DFT results

InSb, -2% uniaxial strain along [001] | PBE+D3(BJ) | energy relative to the unstrained cell 1.384 meV/atom | uniaxial stress, positive in tension -0.644 GPa
In6N2As3Sb (P3m1), -2% uniaxial strain along [11-20] | PET-OMat-S (machine-learned potential) | energy relative to the unstrained cell 1.584 meV/atom | uniaxial stress, positive in tension -0.959 GPa
InS, ultrathin sheet, -0.8% uniaxial strain in its plane, at right angles to a shortest lattice vector | GGA-PBE | energy relative to the unstrained cell 0.527 meV/atom | uniaxial stress, positive in tension -0.434 N/m
In2GaAlO6 (P-6m2), -1.5% biaxial strain in the (0001) plane | PET-OMat-S (machine-learned potential) | energy relative to the unstrained cell 5.146 meV/atom | mean in-plane stress, positive in tension -4.847 GPa
Rb2GeSe3 (No. 12), +3% biaxial strain in the (001) plane, other dimensions held | PET-OMat-S (machine-learned potential) | energy relative to the unstrained cell 5.195 meV/atom | mean in-plane stress, positive in tension 0.675 GPa
YBiSbO4Br (No. 139), +0.75% biaxial strain in the (001) plane | PET-OMat-S (machine-learned potential) | energy relative to the unstrained cell 1.338 meV/atom | mean in-plane stress, positive in tension 1.642 GPa
ScMg2Se3F (No. 187), -3% biaxial strain in the (0001) plane | CHGNet 0.3.0 (machine-learned potential) | energy relative to the unstrained cell 13.72 meV/atom | mean in-plane stress, positive in tension -3.951 GPa
CuInW2O8 (No. 15), +0.5% biaxial strain in the (001) plane | AM05 | energy relative to the unstrained cell 0.347 meV/atom | mean in-plane stress, positive in tension 0.889 GPa
KAuO2 (No. 63), +1% uniaxial strain along [001] | MACE-MPA-0 (machine-learned potential) | energy relative to the unstrained cell 0.861 meV/atom | uniaxial stress, positive in tension 1.327 GPa
CdHgTe2 (R3m), -0.5% uniaxial strain along [1-100] | GGA-PBEsol | energy relative to the unstrained cell 0.111 meV/atom | uniaxial stress, positive in tension -0.184 GPa
La2O2Se (No. 164), -1% uniaxial strain along [0001] | PET-OMat-S (machine-learned potential) | energy relative to the unstrained cell 0.686 meV/atom | uniaxial stress, positive in tension -1.098 GPa
Ga3AlN4 (Pm), -0.75% biaxial strain in the (001) plane | GGA-PBEsol | energy relative to the unstrained cell 1.601 meV/atom | mean in-plane stress, positive in tension -2.972 GPa
2H-SiC (P63mc), +1.6% biaxial strain in the (10-10) plane, other dimensions held | PET-OMAD-S (machine-learned potential) | energy relative to the unstrained cell 8.878 meV/atom | mean in-plane stress, positive in tension 8.353 GPa
polar orthorhombic ZrO2, +1.2% uniaxial strain along [100] | MACE-MPA-0 (machine-learned potential) | energy relative to the unstrained cell 1.368 meV/atom | uniaxial stress, positive in tension 3.029 GPa
ZrHfO4 (No. 115), +1% biaxial strain in the (001) plane | RPBE | energy relative to the unstrained cell 3.402 meV/atom | mean in-plane stress, positive in tension 4.975 GPa
Fe2CoNi (No. 123), +0.5% biaxial strain in the (001) plane | PET-OMat-S (machine-learned potential) | energy relative to the unstrained cell 0.321 meV/atom | mean in-plane stress, positive in tension 0.887 GPa
Ga2O3 (No. 148), -2.4% uniaxial strain along [0001] | GGA-PBEsol | energy relative to the unstrained cell 4.105 meV/atom | uniaxial stress, positive in tension -5.382 GPa
CPb3 (P-4m2), +1% biaxial strain in the (001) plane | GGA-PBE (remark: doubtful) | energy relative to the unstrained cell 1.136 meV/atom
Lu2FeCoC2 (No. 47), +2.4% biaxial strain in the (100) plane | GGA-PBEsol (remark: doubtful) | energy relative to the unstrained cell 17.66 meV/atom
cubic BaTiO3 (Pm-3m), -4.5% biaxial strain in the (110) plane | SevenNet-0 (machine-learned potential) | energy relative to the unstrained cell 61.09 meV/atom | mean in-plane stress, positive in tension -17.83 GPa
TiNb2CN2 (I4mm), +1.6% uniaxial strain along [001], other dimensions held | PET-OMat-S (machine-learned potential) | energy relative to the unstrained cell 4.169 meV/atom | uniaxial stress, positive in tension 7.533 GPa
Ga4SeS3 (No. 156), +1.6% biaxial strain in the (0001) plane | PET-MAD-S 1.6+D3(BJ) (machine-learned potential) | energy relative to the unstrained cell 4.911 meV/atom | mean in-plane stress, positive in tension 2.133 GPa
TaNb4N5 (No. 187), +2.4% biaxial strain in the (11-20) plane | r²SCAN (remark: doubtful) | energy relative to the unstrained cell 28.48 meV/atom
tetragonal PbTiO3 (P4mm), -2.4% biaxial strain in the (110) plane | PET-MAD-S 1.6 (machine-learned potential) (remark: doubtful: it relaxed to a cell whose proportions differ from the given one's by over 8%) | energy relative to the unstrained cell 8.945 meV/atom | mean in-plane stress, positive in tension -4.753 GPa
HfZr3O8 (No. 115), -2% uniaxial strain along [001] | PET-MAD-S 1.6 (machine-learned potential) | energy relative to the unstrained cell 4.275 meV/atom | uniaxial stress, positive in tension -6.268 GPa
BaW6O18 (P6mm), -1.5% biaxial strain in the (0001) plane | PET-MAD-S 1.6 (machine-learned potential) | energy relative to the unstrained cell 8.867 meV/atom | mean in-plane stress, positive in tension -6.847 GPa
Hf5ZrN6 (No. 187), -2% biaxial strain in the (0001) plane | PET-MAD-S 1.6 (machine-learned potential) | energy relative to the unstrained cell 15.38 meV/atom | mean in-plane stress, positive in tension -11.43 GPa
SrTiO3 (R3m), +0.75% biaxial strain in the (11-20) plane | rigid-ion Morse (force field) (remark: doubtful) | energy relative to the unstrained cell 1.475 meV/atom | mean in-plane stress, positive in tension 2.587 GPa
PbTeO3 (No. 11), +1% uniaxial strain along [010] | SevenNet-0 (machine-learned potential) | energy relative to the unstrained cell 0.308 meV/atom | uniaxial stress, positive in tension 0.554 GPa
InGa3Al2P6 (R3), +1% uniaxial strain along [1-100] | GFN1-xTB (tight binding) | energy relative to the unstrained cell 0.699 meV/atom | uniaxial stress, positive in tension 0.986 GPa
InGaAs2 (P3m1), -0.75% biaxial strain in the (11-20) plane | r²SCAN | energy relative to the unstrained cell 1.245 meV/atom | mean in-plane stress, positive in tension -0.995 GPa
Sc3BiO6 (No. 146), +1% uniaxial strain along [0001] | MACE-MPA-0 (machine-learned potential) | energy relative to the unstrained cell 0.665 meV/atom | uniaxial stress, positive in tension 1.606 GPa